{"compound": "Ti9W2O24", "space_group": "P21", "method": "r²SCAN+U", "density [g/cm^3]": 5.22, "ΔE vs. competing phases [meV atom⁻¹]": 21}